| Formula | Case | Functional | Remark | Result |
|---|---|---|---|---|
| strained Si(001)-2x1:H (−1.5% in-plane, negative for compression) | reaction PH3(g) + H* → PH2* + H2(g) (exchange with a surface group; the two bonds swap partners) at a surface Si atom, surface cell area 2.29 nm² | transition-state theory on r2SCAN+rVV10 | not checked against measurements | log10 of the rate of crossing the barrier in s⁻¹ (from the gas at 1 Torr, per free site, 400 °C) -11.5; log10 of the rate of crossing the barrier in s⁻¹ (from the gas at 1 Torr, per free site, 600 °C) -8.2; log10 of the rate of crossing the barrier in s⁻¹ (from the gas at 1 Torr, per free site, 800 °C) -6.0; log10 of the rate of crossing the barrier in s⁻¹ (from the gas at 1 Torr, per free site, 1000 °C) -4.5 |
| SiO$_{2}$ (amorphous, densified) | one CH4 molecule, at one cell's limiting aperture, a ring window of 8 Si and 8 O atoms, centered 1.65 Å from the closest atom of the undeformed glass, nearest contact H–O 1.94 Å | PBE0-D3(BJ) on r2SCAN+rVV10 geometries | not checked against measurements; the glass is a bond-switching model | barrier to permeation (highest point of the easiest path through the glass, relative to the free gas) 2.45 eV; barrier to diffusion (highest point of the easiest path through the glass, relative to the lowest site) 2.58 eV |
| amorphous InGaZnO$_{4}$ | O atom (bonded to 1 In, 1 Ga and 1 Zn; 1.76 Å from the defect) at interstitial H (charge +1; as a hydroxyl; nearest metals Zn at 2.3 Å, Ga at 2.5 Å, Zn at 2.6 Å, Ga at 2.7 Å and Zn at 3.4 Å) | LAK on r2SCAN geometries | such values missed their lab check; a learned potential made the glass | quadrupole coupling C_Q of ¹⁷O 3.65 MHz |
| Ru (0001), bare | butanal adsorbed, 1.01 nm² surface unit cell | transition-state theory on optB88-vdW//r2SCAN+rVV10 | not checked against measurements | Arrhenius activation energy of molecular desorption (250 °C) 1.28 eV; log10 of the rate constant of molecular desorption in s⁻¹ (150 °C) 3.1; log10 of the rate constant of molecular desorption in s⁻¹ (250 °C) 6.0; log10 of the rate constant of molecular desorption in s⁻¹ (350 °C) 8.0; log10 of the rate constant of molecular desorption in s⁻¹ (450 °C) 9.3 |
| bare Co(0001) | reaction Hf(NMe2)4 → Hf(NMe2)3* + NMe2* (Hf(NMe2)4 = tetrakis(dimethylamido)hafnium) at a full inhibitor layer of acetic acid (bound by AcOH → C2H3O2* + ½ H2; 6.8 per nm²), less one molecule per cell,, 1.47 nm² cell | r2SCAN+rVV10 | not checked against measurements; the top may be a constrained point on the way into the layer | transition-state energy (relative to the separated reactants) -0.15 eV |
| elementary step C$_{2}$H$_{6}$* → 2CH$_{3}$* on NiAl(110) (Al/Ni-terminated) | - | RPBE//rev-vdW-DF2 | not checked against measurements | reaction energy (each species adsorbed separately) 1.58 eV |
| β-Si$_{3}$N$_{4}$(0001) with 6.0 OH and 6.0 NH per nm² and atomic H adsorbed | adsorbate density 0.67 nm^-2 | ωB97M-V//r2SCAN+rVV10 | not checked against measurements; the surface is metastable, as it has a lower form | adsorption energy (negative if bound) 0.04 eV; adsorption energy (against half a free H2 molecule) 2.39 eV |
| non-crystalline In–Ga–Zn oxide with [In]:[Ga]:[Zn] = 2:1:2 | H atom (neighbours In at 1.73 Å (which has 4 O); nearest O at 2.37 and 2.69 Å) at an O vacancy holding two H (charge 0; as two H on metals; the missing O was bonded to 1 In, 1 Ga and 2 Zn; nearest metals Zn at 2.0 Å, Zn at 2.0 Å, Ga at 2.5 Å, In at 2.8 Å and Zn at 3.1 Å) | HSE06 on r2SCAN geometries | such values missed their lab check, which had only other elements; a learned potential made the glass; includes a lasting rearrangement of the glass | quadrupole coupling C_Q of ²H 0.059 MHz; field-gradient asymmetry η 0.07 |